cubic Sc3Al(111) surface (Pm-3m, No. 221), 10.1 Å film
functional: DFT (PBEsol)
density of states N(E) averaged over approximately EF ± 0.2 eV: 1.541 states/eV per atom

WMn2B4 (Immm), (010) surface, 7.7 Å film
functional: DFT (PBEsol)
density of states N(E) averaged over approximately EF ± 0.2 eV: 0.467 states/eV per atom
spin polarization near EF: 1.84 %
largest atomic spin magnetic moment: 3.170 μB

monoclinic Li4Mg(100) surface (C2/m, No. 12), 6.8 Å film
functional: DFT (PBEsol)
density of states N(E) averaged over approximately EF ± 0.2 eV: 0.568 states/eV per atom

hexagonal close-packed Li(0001) surface, 10.2 Å film
functional: DFT (PBEsol)
density of states N(E) averaged over approximately EF ± 0.2 eV: 0.521 states/eV per atom

Rh (Fm-3m), (311) surface, 11.4 Å film
functional: BLYP
density of states N(E) averaged over approximately EF ± 0.2 eV: 1.837 states/eV per atom

orthorhombic PtGe(100) surface, 5.8 Å film
functional: DFT (PBE)
density of states N(E) averaged over approximately EF ± 0.2 eV: 0.585 states/eV per atom

hexagonal Zr3MoN4(11-20) surface (P-6m2, No. 187), 6.2 Å film
functional: DFT (PBE)
density of states N(E) averaged over approximately EF ± 0.2 eV: 0.593 states/eV per atom

IrRhZnGe (F-43m), (110) surface, 6.5 Å film
functional: DFT (PBE)
density of states N(E) averaged over approximately EF ± 0.2 eV: 0.552 states/eV per atom